Simulation summary

HSE06 hybrid DFT run on MgMoO4 (space group #125) finished: directional harmonic mean hole mass ⟨1/mh*⟩⁻¹ = 2.260 m₀
r2SCAN meta-GGA run on GePbC (space group #164) finished: formation energy per atom = 0.8 eV per atom
OFR2 run on ordered Sn0.25Ge0.75Se0.25S0.25Te0.5 (space group #6) (remark: doubtful: it includes the strain energy of another functional's geometry) finished: mixing energy relative to SnGe3Se2Te2 and SnGe3S2Te2 in the R3m structure = 4.849 meV/atom
PET-OMat-S (machine-learned potential) run on K2VBr6 (space group #225) finished: polycrystalline longitudinal sound velocity = 2.219 km/s, aggregate shear-wave velocity VS = 1.064 km/s, Debye temperature from elastic constants = 111.7 K
DFT (PBEsol) run on (101) Rh5Zn surface (space group #123), 7.8 Å thick film finished: E_vac − EF = 4.7 eV
MS-PBEl run on WC-type NbN, substitutional Zn impurity at the Nb site, 5.56% Zn substitution finished: electronic density of states near the Fermi level (within about 0.4 eV) = 0.226 states/eV per atom
DFT-LDA run on ordered Sn0.5GeSi1.5N4 (space group #166), neutral N vacancy (next to 1 Ge and 3 Si), pure-element reservoirs, 28-atom supercell (remark: doubtful: it includes the strain energy of another functional's geometry) finished: defect formation energy = 4.2 eV
DFT (PBEsol) run on MnNi4Ge (space group C2/m), (100) surface, 7.5 Å film finished: net magnetic moment μ = 0.6 Bohr magnetons per atom
r2SCAN meta-GGA run on (11-20) CsScGeBr6 surface (space group #149), 10.5 Å thick film finished: surface energy γ = 0.1 J/m²
PET-OMat-S+D3(BJ) (machine-learned potential) run on Sc2BiSbTe6 (space group #6) finished: lowest zone-center optical phonon frequency (negative if imaginary) = 45.03 1/cm
DD-RSH-CAM run on Cd5ZnSe2Te4 (space group #156), neutral Se vacancy (site 1 of 2), cell size N_atoms = 48 finished: calculated largest spacing between adjacent energy levels near the Fermi level = 1.488 eV, calculated HOMO-LUMO gap = 1.488 eV
HSE06 hybrid DFT run on (100) ordered Hg0.5Zn0.5Se0.5Te0.5 surface (space group #31), 4.3 Å thick film finished: ionization potential = 6.0 eV